{"compound": "Pt3In2", "space_group": "P63/mmc", "system": "Bi substituting for In (site 3 of 3), 1 in 16", "method": "PET-OMat-S (machine-learned potential)", "substitution energy [eV]": 1.10}
{"compound": "NiAs-type PtSn", "space_group": "No. 194", "system": "Ir dopant on a Pt site (IrPt), 1/16 substitution", "method": "PBEsol", "substitution energy [eV]": 0.65}
{"compound": "cubic perovskite FeO3Sr", "space_group": "No. 221", "system": "Cd dopant on a Fe site (CdFe), 1/7 substitution", "method": "r2SCAN", "remark": "doubtful", "substitution energy [eV]": 2.95}
{"compound": "Cu4Ga6La", "space_group": "No. 187", "system": "Pb dopant on a Ga site (PbGa) (12-fold site), 1/18 substitution", "method": "optB88-vdW", "remark": "doubtful: it includes the strain energy of another functional's geometry", "substitution energy [eV]": 1.29}
{"compound": "BC4CuN4", "space_group": "No. 215", "system": "Te dopant on a Cu site (TeCu), 1/4 substitution", "method": "HSE06", "substitution energy [eV]": 3.42}
{"compound": "CFe3Ti", "space_group": "No. 221", "system": "Hf dopant on a Ti site (HfTi), 1/8 substitution", "method": "HSE06", "substitution energy [eV]": -0.18}
{"compound": "Al2Co2IrRhTi2", "space_group": "No. 115", "system": "Cu dopant on a Co site (CuCo) (site 1 of 2), 1/8 substitution", "method": "r2SCAN", "remark": "doubtful", "substitution energy [eV]": 0.71}
{"compound": "majindeite (Mg2Mo3O8)", "system": "Bi dopant on a Mo site (BiMo), 1/6 substitution", "method": "PBEsol", "remark": "doubtful: the reference from which the result counts may be unsound", "substitution energy [eV]": 4.97}
{"compound": "kesterite Cu2S4SnZn", "system": "Sc dopant on a Sn site (ScSn), 1/4 substitution", "method": "r2SCAN", "substitution energy [eV]": -3.17}
{"compound": "InIr4Ti3", "space_group": "No. 123", "system": "Ge dopant on an In site (GeIn), 1/4 substitution", "method": "MS-PBEl", "remark": "doubtful: it includes the strain energy of another functional's geometry", "substitution energy [eV]": -0.43}
{"compound": "Ba2Mg4In3Ga", "space_group": "C222", "system": "Ag substituting for In (5-fold site), 1 in 9", "method": "PBEsol", "substitution energy [eV]": 0.30}
{"compound": "BeBr3Cs", "space_group": "No. 36", "system": "Se dopant on a Br site (SeBr) (next to 2 Be), 1/18 substitution", "method": "GAM", "remark": "doubtful: it includes the strain energy of another functional's geometry", "substitution energy [eV]": 2.04}